Formula, Space group, System, Method, First-shell As bond distance (max.) [Å], out-of-plane strain normal to (001) [%]
Nb2AsP, Imm2, +0.8% biaxial strain in the (001) plane, DFT (PBEsol), 2.607, -0.762